First-principles data

TiWPd<sub>6</sub> in P6<sub>3</sub>/mmc, No. 194
functional: r²SCAN
volume: 14.8 Å³ per atom

WNiB in Pnma, (001) surface, no spin
functional: r²SCAN
surface energy: 3.30 J/m²

Ti<sub>3</sub>Fe<sub>2</sub>Co<sub>4</sub>GaGe<sub>2</sub> in P3m1, No. 156, neutral Fe vacancy defect
functional: r²SCAN
change of the net moment by a vacancy: 1.55 μB

LiVO2(OH)2 in C2, (100) surface
functional: r2SCAN+rVV10
surface energy: 0.37 J/m²

Ag<sub>2</sub>HfO<sub>3</sub> in P31m, No. 157
functional: r²SCAN
bulk modulus: 79 GPa

MgNbO<sub>3</sub> in P-3c1, No. 165
functional: r²SCAN
energy of formation: -2.87 eV per atom

Tb<sub>2</sub>MgNi<sub>9</sub>Zn<sub>3</sub>B<sub>3</sub> in R-3m, No. 166
functional: r²SCAN
density: 8.16 g/cm³
energy above competing phases: -48 meV/atom
states at Fermi level: 0.33 per eV per atom

Co7Ge in C2/m, (11-1) surface, slab: large
functional: RPBE
remark: relaxed again to a b axis 24% longer than its try's
adsorption energy of O by RPBE: 0.09 eV